We ran PBEsol on the (10-10) surface of PdNiF6 (R-3) (4.3 Å film) and found that its max. atomic spin moment m_s is 1.891 Bohr magnetons. When a substitutional Br impurity at the Te site (site 1 of 2) in rhombohedral Y8GeP3Te4 (#166) (1 of 8 replaced) is calculated with PBEsol, the density of states within about 0.4 eV of the Fermi energy is 0.340 states/eV per atom. We ran PBEsol on Pt6Cu8SnPb (P-1) and found that its density of states within about 0.4 eV of the Fermi energy is 0.354 states/eV per atom and its formation energy referenced to the C2/m phases of Pt3Cu4Sn and Pt3Cu4Pb is 1.063 meV per atom. We ran HSE06 on a (001)-oriented slab of Ag2Pd3Pt (about 8 Å thick, orientation given in the ordered crystal's axes, with copper in place of the outermost silver) and found that its density of states within about 0.2 eV of the Fermi energy is 0.622 states/eV per atom.